DFT results

Ru2IrAg in Pmmm was studied in DFT (r2SCAN), where its D(E) averaged from about 0.2 eV below to about 0.2 eV above EF equals 1.077 states/eV per atom and its average band velocity magnitude at EF equals 3.671 10⁵ m/s. Within GLLB-SC, Ba2SrS3 in Immm, orthorhombic (remark: doubtful) is found to have a CBM effective mass of 0.47 m0. Within DFT-PBEsol, SrMn2Bi2 in P-3m1, trigonal (remark: not the ground state) is found to have an incompressibility of 27 GPa. FeCo5Te6 in R-3, rhombohedral was studied in hybrid DFT (HSE06), where its formation enthalpy equals 0.2 eV atom⁻¹.